{"formula": "C15H13BrN2O", "sg": "P2_1", "xc": "r2SCAN+rVV10", "absolute value of the nuclear quadrupole coupling constant of bromine [MHz]": 541, "position of the highest-frequency peak in the bromine NQR spectrum [MHz]": 271}
{"formula": "potassium copper gold sulfide KCuAu2S2", "sg": "C2/m", "xc": "r2SCAN+rVV10", "absolute value of the nuclear quadrupole coupling constant of copper [MHz]": 37.1, "position of the highest-frequency peak in the copper NQR spectrum [MHz]": 18.7, "principal EFG component V_zz at the S site [×10²¹ V/m²]": -6.43, "EFG asymmetry parameter η at the S site": 0.24, "absolute value of the nuclear quadrupole coupling constant of sulfur [MHz]": 10.8, "position of the highest-frequency peak in the sulfur NQR spectrum [MHz]": 5.45}
{"formula": "intermetallic CaMgIn5", "sg": "P4/mmm", "xc": "r²SCAN", "absolute value of the nuclear quadrupole coupling constant of magnesium [MHz]": 0.969, "position of the highest-frequency peak in the magnesium NQR spectrum [MHz]": 0.291}
{"formula": "ZnNiMoO(PO4)2", "sg": "Pnma", "xc": "r2SCAN+U", "absolute value of the nuclear quadrupole coupling constant of nickel [MHz]": 7.53, "position of the highest-frequency peak in the nickel NQR spectrum [MHz]": 3.79, "principal EFG component V_zz at the Mo site [×10²¹ V/m²]": -18.6, "EFG asymmetry parameter η at the Mo site": 0.43, "absolute value of the nuclear quadrupole coupling constant of molybdenum [MHz]": 9.90, "position of the highest-frequency peak in the molybdenum NQR spectrum [MHz]": 2.87}
{"formula": "EuB2H6", "sg": "C2/m", "xc": "r²SCAN", "absolute value of the nuclear quadrupole coupling constant of boron [MHz]": 0.895, "position of the highest-frequency peak in the boron NQR spectrum [MHz]": 0.463}
{"formula": "strontium indium molybdenum oxide Sr2InMoO6", "sg": "P2_1/c", "xc": "r2SCAN+U", "absolute value of the nuclear quadrupole coupling constant of indium [MHz]": 138, "position of the highest-frequency peak in the indium NQR spectrum [MHz]": 22.8, "principal EFG component V_zz at the Mo site [×10²¹ V/m²]": 6.88, "EFG asymmetry parameter η at the Mo site": 0.06, "absolute value of the nuclear quadrupole coupling constant of molybdenum [MHz]": 3.66, "position of the highest-frequency peak in the molybdenum NQR spectrum [MHz]": 1.10}
{"formula": "intermetallic Ti2Ir3In", "sg": "P4/mmm", "xc": "r²SCAN", "absolute value of the nuclear quadrupole coupling constant of indium [MHz]": 72.1, "position of the highest-frequency peak in the indium NQR spectrum [MHz]": 12.0}
{"formula": "intermetallic PdIn", "sg": "P2_13", "xc": "r²SCAN", "absolute value of the nuclear quadrupole coupling constant of indium [MHz]": 161, "position of the highest-frequency peak in the indium NQR spectrum [MHz]": 26.8}